* Nb4Ta3TiSi4 (space group C2/m): OFR2 (remark: doubtful: it includes the strain energy of another functional's geometry) energy of mixing from NbTiSi and NbTaSi in the I4/mmm structure -4.312 meV/atom